## a-HfO2 with a surface OH coverage of 6.7 per nm², reaction PhCOOH → C7H5O2* + H* (by O-H scission; PhCOOH = benzoic acid), supercell area 1.19 nm², p_gas = 10 Pa
transition-state theory on optB88-vdW//r2SCAN+rVV10 results
remark: r2SCAN+rVV10 missed its lab check on sticking probabilities; no saddle was found; one patch of a glass that a learned potential made; other bonds change too; the product can fall back, so it assumes a further step that takes 1 s
lg(r_net / s⁻¹) per site, competing pathways excluded, T = 150 °C: -2.2
lg(r_net / s⁻¹) per site, competing pathways excluded, T = 250 °C: -1.8
lg(r_net / s⁻¹) per site, competing pathways excluded, T = 350 °C: -2.3
lg(r_net / s⁻¹) per site, competing pathways excluded, T = 450 °C: -3.9

## pristine surface of amorphous InGaZnO4, surface O atom (bonded to Ga, and to Zr of the adsorbate; 0.3 Å above the adsorbate-free surface's top heavy atom) beside reacted ZrCp(NMe2)3 (split into C9H17N2Zr (on O and Zn) and C2H6N (on Ga)), adsorbate coverage of 0.86 per nm²
r2SCAN on r2SCAN+rVV10 geometries results
remark: one small patch, and a learned potential made the glass; other products may be lower
Bader charge on O in the ground state: -1.24 e
O Bader charge (core-hole state, incl. hole charge): -0.76 e

## Ru(0001) (clean surface), acetic acid adsorbed, simulation cell cross-section 1.01 nm²
optB88-vdW//r2SCAN+rVV10 results
remark: not checked against measurements
energy change on adsorption of the intact molecule (negative if bound): -0.95 eV

## quartz (silica) (P3221), defect pair of carbon incorporated on the silicon sublattice and germanium incorporated on the silicon sublattice (C_Si–Ge_Si), charge +1, spin 1/2, about C1 symmetry, nucleus: Si with 4 O at 1.61 to 1.62 Å, 4.17 Å from the atom with the most spin
r2SCAN on HSE06 geometries results
remark: the isotropic part lacks core polarization
A_iso(²⁹Si): 1.37 MHz
anisotropic ²⁹Si hyperfine constant b (A∥ = a + 2b): -0.17 MHz

## silicon-I, defect pair of a substitutional germanium impurity and nitrogen at an interstitial site (Ge_Si–N_i), charge 0, Cs symmetry, local vibrational mode: the highest of 3 found about its light atoms
r²SCAN results
remark: further local modes may be missing
harmonic wavenumber shift Δν for ¹⁵N-for-¹⁴N substitution at the defect's nitrogen atom: -22.9 cm⁻¹
Δω_harm (²⁸Si→³⁰Si, one Si at 1.73 Å from defect N): -3.7 cm⁻¹

## bare Ir(111), ordered monolayer of the thiol C18H38S (R-SH → RS* + ½ H2, R = octadecyl), 3.93 molecules per nm², 1 per cell
r2SCAN+rVV10 on rev-vdW-DF2 geometries results
remark: this kind of calculation missed its lab check; such changes were mostly too negative
overlayer-induced change in work function ΔW: -1.98 eV

## the reaction Al(N(CH3)2)(CH3)* → Al(CH3)* + N(CH3)2* on Al/Sc-terminated Al3Sc(111)
RPBE//rev-vdW-DF2 results
remark: the saddle has no imaginary mode on a rigid slab
energy barrier for the surface reaction from the adsorbed initial state: 0.58 eV

## O-transfer step from adsorbed MoOF4 to the Mo(110) surface, MoOF4* → MoF4* + O*
harmonic transition-state theory on optB88-vdW//rev-vdW-DF2 results
remark: the same calculation in rev-vdW-DF2 missed its lab check on barriers; the barrier may be too low, as DFT didn't follow the whole path; it probably has a faster way to split
log10 of the rate constant of the forward reaction in s⁻¹ at 200 °C: 11.5
log10 of the rate constant of the forward reaction in s⁻¹ at 300 °C: 11.7
log10 of the rate constant of the forward reaction in s⁻¹ at 400 °C: 11.8
log₁₀(k_−1/s⁻¹), reverse step, per site with θ = 1 for each reacting adsorbate, T = 300 °C: 3.2
base-10 logarithm of the reactive sticking coefficient at 300 °C: 0.0